Within r²SCAN, the (11-20) surface of Al4N3P (P3m1) (4.9 Å film) is found to have an ionization potential (IP) of 5.23 eV.

Within HSE06, a (100) slab of AlVO<sub>4</sub> (aluminum vanadium oxide) (I-4m2) (7.4 Å thick layer) is found to have an ionization potential (IP) of 9.13 eV.

The (100) surface of AlNO4 (P21) (3.9 Å film) was studied in PBE0@PBE, where its ionization potential (IP) equals 9.78 eV.

A (100)-cut slab of ordered Sc<sub>0.6</sub>In<sub>0.4</sub>N (around 9 Å thick, {211} surface in the parent cubic setting, substitutional Al on the outermost Sc sites) was studied in PW91, where its ionization potential (IP) equals 4.65 eV.